Simulation summary

At the PBEsol on HSE06 geometries level, a F–Y defect pair ($\mathrm{F_{O}}$–$\mathrm{Y_{Zr}}$) in m-ZrO$_2$ (charge +1, spin 1/2, on the O site with 3 Zr at a mean 2.09 Å, about C1 symmetry, nucleus: Y with 6 O at 2.17 to 2.40 Å and 1 F at 2.23 Å, part of the defect, 2.4 Å from the atom with the most spin) shows a spin-up minus spin-down electron count in the atom's Voronoi cell of -0.001 electrons.
According to r²SCAN on HSE06 geometries, C on O's site next to La on Hf's site in monoclinic HfO2 in P21/c (charge 0, spin 1/2, on the O site with 4 Hf at a mean 2.20 Å, about C1 symmetry, nucleus: Hf with 6 O at 2.02 to 2.21 Å and 1 C at 2.49 Å, 2.49 Å from the atom with the most spin) has a spin-up minus spin-down electron count in the atom's Voronoi cell of 0.058 electrons.
According to r²SCAN on HSE06 geometries, O on As's site next to Si on Ga's site in zinc-blende GaAs in F-43m (charge +1, spin 1/2, about C1 symmetry, nucleus: Ga with 3 As at 2.45 to 2.48 Å, with the most spin) (remark: this charge is never the stable one) has a spin-up minus spin-down electron count in the atom's Voronoi cell of 0.389 electrons.
At the DD-PBE0 on HSE06 geometries level, Sb on Ge's site next to a vacancy of Ge in diamond-cubic Ge in Fd-3m (at the measured lattice, charge -2, spin 1/2, about Cs symmetry, nucleus: Ge with 4 Ge at 2.46 to 2.53 Å, 2.53 Å from the atom with the most spin, mean of 2 alike) (remark: probably depends on the cell's size) shows a spin-up minus spin-down electron count in the atom's Voronoi cell of 0.054 electrons.
According to r²SCAN on HSE06 geometries, B on C's site next to interstitial C in C in Fd-3m (charge 0, spin 1/2, about Cs symmetry, nucleus: C with 4 C at 1.49 to 1.55 Å, 3.41 Å from the atom with the most spin, mean of 2 alike) has a spin-up minus spin-down electron count in the atom's Voronoi cell of 0.012 electrons.
According to r²SCAN on HSE06 geometries, a F–F defect pair ($\mathrm{F_{O}}$–$\mathrm{F_{O}}$) in ordered Hf$_{0.5}$Zr$_{0.5}$O$_2$ in Pc, monoclinic (polar orthorhombic phase, Hf and Zr in alternate (001) planes, charge -1, spin 1/2, on the O site with 1 Hf and 2 Zr at a mean 2.11 Å and the O site with 1 Hf and 2 Zr at a mean 2.11 Å, about C1 symmetry, nucleus: F with 1 Hf at 2.19 Å, 2 Zr at 2.20 to 2.34 Å and 1 O at 2.49 Å, part of the defect, 2.2 Å from the atom with the most spin) (remark: this charge is never the stable one) has a spin-up minus spin-down electron count in the atom's Voronoi cell of 0.054 electrons.
At the r²SCAN on HSE06 geometries level, Re at the Si position in beta-Si$_3$N$_4$ in P6$_3$/m, hexagonal (charge +1, spin 1, about Cs symmetry, nucleus: Re with 4 N at 1.85 to 1.94 Å, part of the defect and with the most spin) shows a spin-up minus spin-down electron count in the atom's Voronoi cell of 1.299 electrons.
According to r²SCAN on HSE06 geometries, C on Si's site next to C on Si's site in 4H-SiC in P63mc (4H polytype, charge +1, spin 1/2, on the quasi-cubic site of Si and the quasi-cubic site of Si, about C1 symmetry, nucleus: Si with 4 C at 1.87 to 1.90 Å, 1.9 Å from the atom with the most spin) has a spin-up minus spin-down electron count in the atom's Voronoi cell of 0.004 electrons.
At the DD-PBE0 on HSE06 geometries level, a Li–S defect pair ($\mathrm{Li_{Ga}}$–$\mathrm{S_{O}}$) in beta-Ga$_2$O$_3$ (charge +1, spin 1/2, on the Ga site with 4 O at a mean 1.84 Å and the O site with 3 Ga at a mean 1.91 Å, about C1 symmetry, nucleus: Ga with 5 O at 1.93 to 2.07 Å and 1 S at 2.38 Å, 2.38 Å from the atom with the most spin) (remark: this charge is never the stable one) shows a spin-up minus spin-down electron count in the atom's Voronoi cell of -0.003 electrons.
According to PBEsol on HSE06 geometries, a Ge–Si defect pair ($\mathrm{Ge_{La}}$–$\mathrm{Si_{La}}$) in hexagonal La$_2$O$_3$ (charge -1, spin 1/2, about C1 symmetry, nucleus: La with 7 O at 2.39 to 2.88 Å, 3.48 Å from the atom with the most spin) (remark: this charge is never the stable one) has a spin-up minus spin-down electron count in the atom's Voronoi cell of 0.085 electrons.
According to DD-PBE0 on HSE06 geometries, an Al–Mn defect pair ($\mathrm{Al_{Ga}}$–$\mathrm{Mn_{Ga}}$) in wurtzite GaN (charge 0, spin 2, about Cs symmetry, nucleus: Ga with 4 N at 1.95 Å, 3.18 Å from the atom with the most spin, mean of 2 alike) has a spin-up minus spin-down electron count in the atom's Voronoi cell of 0.009 electrons.
At the PBEsol on HSE06 geometries level, a Ga–vacancy defect pair ($\mathrm{Ga_{Si}}$–$\mathrm{V_{Si}}$) in zinc-blende Si$_{0.5}$Ge$_{0.5}$ (an ordered alloy, charge 0, spin 1/2, about C1 symmetry, nucleus: Ge with 3 Si at 2.42 to 2.51 Å, 3.71 Å from the atom with the most spin) shows a spin-up minus spin-down electron count in the atom's Voronoi cell of 0.034 electrons.